Computed values

Compound	Symmetry	Case	Theory	Remark	Result	observed
rhombohedral Zn7S2Se2Te3	R3m, No. 160	-	PET-OMat-S+D3(BJ) (machine-learned potential)	-	elastic constant C44 21.65 GPa; ν (Hill average) 0.306; polycrystalline longitudinal sound velocity 4.167 km/s; polycrystalline transverse sound velocity 2.204 km/s; Debye temperature from elastic constants 254.1 K	-
tetragonal Ba3PtO4	I4/mmm, No. 139	-	DFT (PBEsol)	doubtful	CBM effective mass 0.49 m_e	-
ZnGe2O5	C2/c	-	DFT (PBEsol)	-	Debye temperature from elastic constants 510.5 K	-
monoclinic CsLiZnS2	C2/c, No. 15	-	DFT (PBEsol)	-	bulk modulus B 36 GPa	-
ZnSnP2	P-4m2	+2% biaxial strain in the (001) plane	HSE06 hybrid DFT	-	calculated band gap Eg 1.19 eV	unstrained ZnSnP2 (I-42d): band gap 1.66 eV
monoclinic HfTi3O8	Pm, No. 6	-	DFT (PBEsol)	-	calculated lowest direct bandgap 3.190 eV	-
orthorhombic SnSi7	Pmm2, No. 25	P = 0.5 GPa	r2SCAN meta-GGA	-	lowest zone-centre optic mode frequency (negative when imaginary) 86.95 cm-1; lattice thermal conductivity (κxx + κyy + κzz)/3 at 300 K 45.47 W/mK; direction-averaged lattice contribution to the thermal conductivity at 300 K with every element isotopically pure 49.36 W/mK	-
orthorhombic magnesium germanium diarsenide	Pna2_1, No. 33	-	r2SCAN meta-GGA	-	lowest zone-centre optic mode frequency (negative when imaginary) 57.70 cm-1	-
tetragonal CdBeZn2O4	I-42m, No. 121	-	DFT (PBEsol)	-	volume 11.0 Å3/atom	-
monoclinic NiCuAg3	Cm, No. 8	P = 8 GPa	r2SCAN meta-GGA	without LO-TO splitting	highest phonon wavenumber at q = 0 (without LO–TO splitting) 221 cm-1	-
trigonal Ba3SrTaNbS9	P3m1, No. 156	-	HSE06 hybrid DFT	-	ΔHf -1.69 eV/atom	-
CaIr3B	Pm-3m	-	HSE06 hybrid DFT	-	bulk modulus B 219 GPa	-
B2NP	P3m1	+3% biaxial strain in the (11-20) plane	GFN1-xTB (tight binding)	-	volume 9.4 Å3/atom	-
AlPbP	P3m1	-	r2SCAN meta-GGA	-	volume 25.8 Å3/atom	-
C40 vanadium disilicide	P6_222, No. 180	-	r2SCAN+rVV10	-	near-Fermi-level density of states (DOS, window half-width ≈ 0.2 eV) 0.545 states/eV per atom	-
rhombohedral SbScO3	R3m, No. 160	-	r2SCAN meta-GGA	-	ω_max(Γ) of the simulation cell 732.8 cm-1	-
rhombohedral NaIrS2	R3m, No. 160	-	PET-OMat-S (machine-learned potential)	-	lowest zone-centre optic mode frequency (negative when imaginary) 99.88 cm-1	-
rhombohedral TiV2MoO6	R3, No. 146	(11-20) plane strained biaxially by +2.4%, remaining dimensions unchanged	HSE06 hybrid DFT	doubtful	maximum atom-resolved spin moment 2.277 μB	-
Sr2Ca2IBr7	Cm	-	r2SCAN+D3(BJ)	-	harmonic mean of the directional hole effective masses 1.229 m_e; ω_max(Γ) of the simulation cell 215.7 cm-1; SrCaI4–SrCaBr4 mixing energy (P2/m endmembers as reference) 3.176 meV per atom	-
tetragonal YScIn2N4	I-4m2, No. 119	+4.5% isotropic strain within the (001) plane	SevenNet-l3i5 (machine-learned potential)	-	total energy per atom referenced to zero strain 37.45 meV per atom; half-trace of the in-plane stress tensor (compression negative) 9.353 GPa	-
LaPd4In2	I4/mmm	-	r2SCAN+SOC	-	volume 19.3 Å3/atom	-
Ni2AuCd	P4/mmm	+1% uniaxial strain along [100]	DFT-LDA	-	volume 13.6 Å3/atom	-
trigonal V2Nb2CN	P3m1, No. 156	-	r2SCAN meta-GGA	without LO-TO splitting	highest phonon wavenumber at q = 0 (without LO–TO splitting) 639 cm-1	-
rhombohedral Y2TeSe	R3m, No. 160	-1.5% uniaxial strain parallel to [11-20]	BEEF-vdW	-	volume 26.7 Å3/atom	-